Calculated properties

Formula, Symmetry, System, Functional, Remark, Result
reaction MoO2(acac)2* → MoO2(CH3C(O)CC(CH3)O)(acac)* + H* on Mo(110), -, acac: acetylacetonate, RPBE//rev-vdW-DF2, "this method puts whole depositions too far uphill; close to its periodic image, so may depend on the cell's size", energy of reaction with all species adsorbed separately 0.07 eV
unmodified ruthenium (0001), -, "ordered monolayer of the carboxylic acid C12H24O2 (R-COOH → RCOO* + ½ H2, R = undecyl), 3.97 molecules per square nanometre, with 1 in the computational cell", BEEF-vdW on rev-vdW-DF2 geometries, this kind of calculation missed its lab check; such changes were mostly too negative, ΔΦ -1.34 eV
3C-SiC, F-43m, W interstitial, r2SCAN meta-GGA, the spin is unsure; a lower state may be missing, "number of unpaired electrons in the +4 charge state 0.0; number of unpaired electrons in the +3 charge state 1; number of unpaired electrons in the +1 charge state 1; number of unpaired electrons in the 0 charge state 0.0; W site-projected magnetic moment inside the PAW augmentation sphere, defect charge +3 0.58 μ_B; W site-projected magnetic moment inside the PAW augmentation sphere, defect charge +1 0.44 μ_B"
ZrSi2, Cmcm, "r2SCAN structure, axes c < a < b", r2SCAN + spin-orbit coupling + Boltzmann transport with a constant mean free path, not checked against measurements, "transverse ordinary magnetoresistance Δρ/ρ0 (three-axis mean, B × mean free path = 100 T·nm) 1.7 %; transverse ordinary magnetoresistance Δρ/ρ0 (three-axis mean, B × mean free path = 1000 T·nm) 48 %; orbital contribution to the longitudinal magnetoresistance at Bλ = 100 T nm, averaged over x, y and z 0.92 %; orbital contribution to the longitudinal magnetoresistance at Bλ = 1000 T nm, averaged over x, y and z 28 %"
alpha-Ga2O3, R-3c, "Mo dopant on a Ga site, charge state +3, free-carrier scattering neglected, directionally averaged", PBEsol (partly with r2SCAN force constants) + T-matrix and Boltzmann transport, the same calculation in r2SCAN missed its lab check on dopants that give free carriers; the defect's scattering is probably a little low; the change in the bonds probably reaches beyond the atoms calculated, "phonon thermal conductivity at 300 K and a defect density of 1 × 10¹⁷ cm⁻³ 15.2 W/m-K; kL (300 K, defect conc. 1e18 cm⁻³) 15.2 W/m-K; phononic thermal conductivity at 300 K with 1 × 10¹⁹ defects per cubic centimetre 14.8 W/m-K; phonon thermal conductivity at 300 K and a defect density of 1 × 10²⁰ cm⁻³ 12.4 W/m-K; phonon thermal conductivity at 300 K and a defect density of 1 × 10²¹ cm⁻³ 6.99 W/m-K"
gaseous CHI, -, name: iodomethylene, r2SCAN-D4//ωB97X-D3(BJ), this method's mean absolute error is over its lab check's limit; a ground state's spin is unsure, vertical IP 8.83 eV
a-HfO2 slab with 6.7 surface OH per nm², -, "trimethylaluminium adsorbed, cell footprint 1.19 nm²", ωB97M-V//r2SCAN+rVV10, not checked against measurements; one patch of a glass that a learned potential made, "energy of molecular adsorption, with negative values meaning bound -1.75 eV"
H-terminated Ge(111), -, "reaction PH3(g) + H* → PH2* + H2(g) (exchange with a surface group; the two bonds swap partners) at a surface Ge atom, cell cross-section 1.25 nm² parallel to the surface", RPBE//r2SCAN+rVV10, not checked against measurements, "activation energy from the adsorbed state 2.00 eV; relative energy of the transition state (zero = separated reactants) 2.13 eV; reverse activation barrier measured from the adsorbed final state 2.21 eV; maximum uphill energy along the full pathway through desorption, from any state to any later one 2.13 eV"
amorphous oxide with a metal composition of In:Ga:Zn = 1:3:6, -, "Ga atom (neighbours O at 1.82, 1.84 and 1.85 Å; H at 1.70 Å; nearest metal Zn at 2.95 Å; 1.7 Å from the defect) at an O vacancy holding one H (charge +1; as H on metal; the missing O was bonded to 1 In, 1 Ga and 2 Zn; nearest metals Ga at 1.9 Å, Zn at 2.0 Å, Zn at 2.4 Å, In at 2.8 Å and Zn at 3.6 Å)", r2SCAN meta-GGA, "not checked against measurements; a learned potential made the glass; without the cell's charged background, about 0.2 eV higher per unit of positive charge; with the core hole its sign may differ", initial-state ΔBE(Ga 1s) vs. the Ga mean in the defect-free film 0.63 eV; defect-induced initial-state shift in the Ga 1s binding energy of the same atom 0.65 eV
gas-phase reaction MoOCl(OH)⁻ → MoOCl + OH⁻, -, -, ωB97M-V//ωB97X-D3(BJ), not checked against measurements, energy change on dissociation at 0 K 4.55 eV
neutral F atom interacting with a neutral Lu atom in vacuum, -, "energies in the center-of-mass system, classical scattering by the repulsive branch of the lowest state identified", scalar-relativistic PBE0, not checked against measurements, transport cross section at 100 eV 2.88 Å²; transport cross section at 300 eV 1.78 Å²; transport cross section at 1000 eV 0.948 Å²; transport cross section at 3000 eV 0.468 Å²
Ir(111) (clean surface), -, "Cl atom (in BCl2; bonded to B, and to Ir of the surface) of reacted BCl3 (split into BCl2 (on Ir) and Cl (on Ir)), at a coverage of 0.98/nm²", PBEsol ΔSCF on r2SCAN+rVV10 geometries, "its lab check passed, but had no case like this; other products may be lower", "Cl 2p3/2 binding energy (referenced to the Fermi level, calibrated to one measured line) 199.20 eV"
regular germanium-germanium bond near the interface of GeO2 on Ge(001), -, "1.1 Å into the Ge from interface 1, total charge 0, reaction: Ge-Ge + HF → Ge-F + H-Ge", r2SCAN + harmonic transition-state theory, "one path at one site in one model; more than one step, with one saddle converged; only H's modes are counted; no tunnelling; not checked against measurements", forward H/D kinetic isotope effect at 125 °C 4.2; forward H/D kinetic isotope effect at 400 °C 2.5; deuterium kinetic isotope effect (kH/kD) for the backward reaction at 125 °C 2.0; deuterium kinetic isotope effect (kH/kD) for the backward reaction at 400 °C 1.6
SiO2(101) (α-cristobalite) with 4.9 F nm⁻², -, "ligand transfer F* + SOCl2 → Cl* + SOFCl, which hands Cl to a top Si atom (originally bonded to 3 O and 1 F), simulation cell with a 1.63 nm² cross-section parallel to the surface", transition-state theory on ωB97M-V//r2SCAN+rVV10 with a CCSD(T) cluster correction, r2SCAN+rVV10 missed its lab check on barriers, "log10(rate/s⁻¹) per free site, from the gas at 1 Torr and 150 °C -26.4; log10(rate/s⁻¹) per free site, from the gas at 1 Torr and 250 °C -21.2; log10(rate/s⁻¹) per free site, from the gas at 1 Torr and 350 °C -17.6; log10 of the first-order rate constant in s⁻¹ for reaction of the adsorbed reactant at 150 °C -18.6; log10 of the first-order rate constant in s⁻¹ for reaction of the adsorbed reactant at 250 °C -12.8; log10 of the first-order rate constant in s⁻¹ for reaction of the adsorbed reactant at 350 °C -8.8"
beta-Si3N4, -, "Cr dopant on a Si site, q = +1, S = 1/2, approximate Cs symmetry", PBEsol on HSE06 geometries, -, sum of Cr atomic spin populations 0.97 electrons; sum of N atomic spin populations -0.02 electrons; sum of Si atomic spin populations 0.05 electrons
OH⁻ + RuO2 fragmentation channel in DEA to gaseous RuO2(OH), -, -, PBE0-D3(BJ)//ωB97X-D3(BJ), not checked against measurements, thermochemical threshold at 0 K 1.68 eV
polar o-Hf0.5Zr0.5O2 co-doped with cation-site La (6.25%) and anion-site F (3.12%), -, "stress-free, Hf15Zr15La2O62F2 SQS supercell, one configuration", r2SCAN+rVV10, -, density ρ 8.087 g/cc; effective frequency of the polar lattice vibrations 295 cm^-1
a-InGaZnO4 slab with 6.9 surface OH per nm², -, "reaction O-H* + HfCl4 → O-HfCl3* + HCl at a full inhibitor layer of butanethiol (bound by BuSH + OH* → C4H9S* + H2O; 5.2 per nm²), cell footprint 1.16 nm²", optB88-vdW//r2SCAN+rVV10, not checked against measurements; one patch of a glass that a learned potential made; the slab has a lower form, "overall reaction energy, separated reactants to separated products -0.58 eV"
WC, P-6m2, "free-standing 1.77 nm thick (10-10) film, 14 atomic layers, unlike faces with the top one C-terminated, 300 K, current along [0001]", PBEsol + non-self-consistent spin-orbit coupling on rescaled r2SCAN geometries, not checked against measurements; functionals differ widely on its moments, "G_ball/W 11.2 G₀/nm; area-normalized ballistic conductance 0.495 ×10¹⁵ S/m²; ballistic conductance per unit area relative to bulk 2.07; relative conductivity σ/σ_bulk (constant-τ approximation, same τ for both) 1.61"
the gas-phase reaction CH2F2 → CH2F + F, -, -, ωB97M(2)//PBE0-D3(BJ), -, bond dissociation enthalpy at 298 K 496.0 kJ mol⁻¹
"(111)-oriented CoSi2 with a bare surface ending in the atomic planes Si, Co, Si", -, "Co atom (in C4CoO4; bonded to 4 C, and to Si of the surface; Co-C 1.75 to 2.02 Å, Co-surface Si 2.28 Å) of reacted Co2(CO)8 (split into 2 × C4CoO4 (on Co and Si)), at a coverage of 0.91/nm²", r2SCAN on r2SCAN+rVV10 geometries, other products may be lower, "ground-state q_Bader(Co) 0.38 e; Co Bader charge (core-hole state, incl. hole charge) 0.29 e; adsorbate Bader electron gain in the core-hole state (overstates charge transfer) 0.80"
amorphous In-Ga-Zn oxide (In:Ga:Zn = 1:2:1), -, "O atom (bonded to 4 Zn; 2.68 Å from the defect) at interstitial H (charge +1; as a hydroxyl; nearest metals Zn at 2.4 Å, Zn at 2.5 Å, Zn at 2.7 Å, Ga at 3.1 Å and Ga at 3.1 Å)", HSE06 on r2SCAN geometries, such values missed their lab check; a learned potential made the glass, oxygen-17 quadrupolar coupling C_Q 2.64 MHz
"aqueous Si(NH2)2(OH)-OSiH3 + HF + H3O⁺ reaction (Si–O cleavage, silicon oxynitride cluster model)", -, associative route in 1 M pre-associated etchant with 3 extra explicit solvent waters, PBE0-D3(BJ)/SMD//B3LYP-D4, this method missed its lab check, "Gibbs energy change ΔG for forming the prereaction complex from the separated reactants at 25 °C -29.0 kJ mol⁻¹; ΔG_TS1 vs. isolated reactants (Si–F bond making plus 2 H transfers, T = 25 °C) -9.0 kJ mol⁻¹; relative free energy ΔG of the adduct IM1 at 25 °C (separated reactants taken as zero) -64.6 kJ mol⁻¹; free energy of the second transition state (2 hydrogen transfers) with respect to the isolated reactants at 25 °C -60.6 kJ mol⁻¹; G(INT2, adduct) − G(separated reactants) at 25 °C -103.6 kJ mol⁻¹; TS3 free energy referenced to the free reactants (Si-O bond making, 25 °C) -74.4 kJ mol⁻¹"
neutral Ar atom interacting with a neutral Pb atom in vacuum, -, "lowest-energy electronic solution found, vs. two non-interacting atoms", scalar-relativistic r2SCAN, not checked against measurements, E_int at R = 0.7 Å 712.7 eV; E_int at R = 0.8 Å 435.4 eV; E_int at R = 0.9 Å 276.7 eV